Computed values

Formula	Symmetry	Method	Result
Sc3Ta2NbC6	C2/m	r2SCAN	R at λ = 450 nm 41 %; R at λ = 550 nm 45 %; R at λ = 633 nm 46 %; R at λ = 650 nm 47 %
PdBrCl3	#1	r2SCAN+rVV10 shifted to the HSE06 gap	n_∞ 2.59; ε_inf 6.73; n at 589 nm 3.42; long-wavelength birefringence 0.685; optical birefringence at 589 nm 1.308; optical absorption edge at 1 μm⁻¹ (direct transitions only) 1.58 eV